{"compound": "the reaction Ru(acac)3* → Ru(acac)2* + acac* on Ru(0001) precovered with 15.7 Zn per nm²", "system": "1.59 nm² cell, acac: acetylacetonate", "method": "harmonic transition-state theory on RPBE//rev-vdW-DF2", "remark": "DFT didn't follow the whole path; may be too fast, as any rise to the separated fragments isn't counted", "log10 of the reaction probability per collision from the gas (300 °C)": -33.6}